Computed values

4H-SiC (P63mc), Al on Si's site next to F on C's site, 4H polytype, charge +2, on the C site with 4 Si at 1.89 Å and the Si site with 4 C at 1.89 to 1.90 Å, atom: F with 2 Si at 1.89 to 2.35 Å and 1 Al at 2.02 Å, part of the defect / r2SCAN ΔSCF (remark: such values missed their lab check, which had only other elements) / F 1s core-level binding energy shift relative to substitutional F on the C site in charge state +1: 0.71 eV / initial-state contribution to the F 1s core-level shift relative to substitutional F on the C site in charge state +1: 0.96 eV / final-state relaxation contribution to the F 1s BE shift (reference: F on the C sublattice at charge +1): -0.25 eV
bare, unpassivated (10$\bar{1}$0) GaN, F atom (bonded to Ga of the surface) of the adsorbed product of the step WF6 → WF5* + F*, surface coverage 1.01 nm⁻² / PBEsol ΔSCF on r2SCAN+rVV10 geometries (remark: not checked against measurements; the product may have lower forms) / E$_B$(F 1s) − E$_B$(F 1s, F bonded to W in WF$_6$ gas): -4.49 eV
clean (001)-oriented monoclinic HfO$_2$ surface, F atom (bonded to N, and to Hf of the surface) of intact adsorbed NF3, surface coverage 0.95 nm⁻² / HSE06 ΔSCF on r2SCAN+rVV10 geometries (remark: not checked against measurements; the surface is metastable, as it has a lower form; at best metastable, as a reacted form is lower; less sure, as electrons probably drifted into a level that the hole pulls down) / E$_B$(F 1s) − E$_B$(F 1s, F bonded to N in NF$_3$ gas): -1.73 eV
Al$_2$O$_3$ (amorphous, 7.2 surface OH per nm²), F atom (in ClF; bonded to Cl) of reacted ClF3 (split into ClFO (with O from the slab, with no bond to the surface) and 2 × F (on Al)), surface coverage 0.90 nm⁻² / PBEsol ΔSCF on r2SCAN+rVV10 geometries (remark: not checked against measurements; one small patch, and a learned potential made the glass; the surface is metastable, as it has a lower form; other products may be lower; less sure, as electrons probably drifted into a level that the hole pulls down) / F 1s chemical shift referenced to gas-phase ClF$_3$, mean of 3 F bonded to Cl: -2.56 eV
Si(111) surface with each outermost Si atom capped by one Cl atom, F atom (bonded to Si of the surface; F-surface Si 1.61 Å) of reacted XeF2 (split into Xe (with no bond to the surface) and 2 × F (on Si)), surface coverage 0.87 nm⁻² / HSE06 ΔSCF on r2SCAN+rVV10 geometries (remark: not checked against measurements; other products may be lower) / E$_B$(F 1s) − E$_B$(F 1s, F bonded to Xe in XeF$_2$ gas): -0.87 eV